Computed values

Zr(NMe2)4 adsorbed on α-quartz SiO2(0001) with 9.7 geminal silanols per nm², undissociated, 0.70 molecules/nm² by r²SCAN+rVV10 (remark: at best metastable, as a reacted form is lower in r2SCAN+rVV10) -> smallest interatomic distance between non-bonded adsorbate Zr and surface O atoms 3.41 angstrom
ZrCl$_{4}$ on O-capped TiN(111), one full O layer on the next layer's N sites, undissociated, 1.08 molecules/nm² by r²SCAN+rVV10 (remark: an idealized termination; at best metastable, as a reacted form is lower in r2SCAN+rVV10) -> smallest interatomic distance between non-bonded adsorbate Zr and surface O atoms 3.57 angstrom, largest change in zirconium-chlorine bond length on adsorption -0.004 angstrom